Computed values

Calculations on Se substituting for V in wolframite-type InVO4 in P2/c (1 in 4) with DFT-r2SCAN yield a cell length a of 4.721 Å, a b lattice parameter of 5.629 Å, a c of 4.990 Å, an average distance from the dopant site to its 6 nearest neighbors of 1.875 Å and a ΔV_atom/V_atom of 0.518 %. With DFT-HSE06, we obtain for Au₂GaLaZn in I4̄m2 a density of states within about 0.4 eV of the Fermi energy of 0.507 states/eV per atom. Calculations on Ba₂BiSbZn in Cmc2₁ with DFT-r2SCAN yield a ΔEf of -0.95 eV per atom. With DFT-r2SCAN, we obtain for the point defect C_Ga (site 1 of 3) in Ga₇Te₁₀ in R32 (on 1 of 14 sublattice sites) a substitution energy E_sub of 4.80 eV. Calculations on the point defect In_Mg in Al₃BaMg in I4̄m2 (on 1 of 9 sublattice sites) with MS-B86bl (remark: doubtful: it includes the strain energy of another functional's geometry) yield a substitution energy E_sub of -0.50 eV. Calculations on the point defect Ru_Mo in BMo in C2/c (on 1 of 14 sublattice sites) with r²SCAN-L (remark: doubtful: it includes the strain energy of another functional's geometry) yield a substitution energy E_sub of 0.88 eV. Calculations on the (101) surface of Sc6C2Bi3 in I4/mmm (4.3 Å film) with DFT-r2SCAN yield a density of states within about 0.2 eV of the Fermi energy of 0.873 states/eV per atom. Calculations on MoSeTe₃Ti in P1̄ with DFT (LDA) yield a density of states within about 0.4 eV of the Fermi energy of 0.680 states/eV per atom. Calculations on Co₄FePd₂Pt₃ in Pmm2 with EAM (force field) yield a K0 of 219 GPa. With vdW-DF-C09, we obtain for HfLa₂MgO₆(112̄0) surface in R3̄ (8.6 Å thin film) (remark: doubtful: it includes the strain energy of another functional's geometry) a surface energy per unit area of 1.49 J/m². Calculations on a sheet of ZrV2Te6 in C2/m (2 layers) with DFT (LDA) yield a vacuum work function of 5.13 eV. Calculations on the point defect Sb_P× in PSb in P1̄ (P-rich limit, 36-atom supercell) with rVV10 (remark: doubtful: the cells may differ in a second way, such as a distortion that only some of them made, so their differences needn't come from the stated change) yield an E_f of 0.21 eV.